Crystal  Functional  Mean electron mass [m_e]
vacancy-ordered double perovskite Rb₂PtBr₆  DFT-PBE  0.57